First-principles data

We ran r2SCAN+rVV10 on the 6-cation-layer unsupported (101) slab of anatase TiO2 (space group I41/amd) (2×1 cell, bare, 2 In on Ti sites and 1 O vacancy per 39 Å² cell, dopants in the outermost cation layer) (remark: not checked against measurements) and found that its average ECN of In is 4.9, its average In bond length is 2.109 Å, its average Bader charge of In is 1.94 e, its minimum distance between indium atoms is 3.06 Å, its shortest In–vacancy distance d(In–V_O) is 1.01 Å and its avg. bond-vector change (far from dopants) is 0.01 Å.

When an unsupported (001) nanosheet comprising 6 cationic layers of m-HfO2 (P21/c) (2×1 cell, bare, 2 In on Hf sites and 1 O vacancy per 53 Å² cell, dopants in the outermost cation layer) is calculated with r2SCAN+rVV10 (remark: not checked against measurements), the average ECN of In is 4.25, the average In bond length is 2.079 Å, the average Bader charge of In is 1.89 e, the minimum distance between indium atoms is 3.83 Å, the shortest In–vacancy distance d(In–V_O) is 2.30 Å and the avg. bond-vector change (far from dopants) is 0.01 Å.